DFT results

When a substitutional Be impurity at the C site in 4H-silicon carbide (polytype 4H, cubic (k) C lattice site, charge state q = -2) is calculated with HSE06 hybrid DFT, the distance between Be and its 4 nearest Si neighbours is 1.93 Å and the Be–Si bond-stretching stiffness for each of the 4 Si atoms closest to Be is 15.0 eV/Å².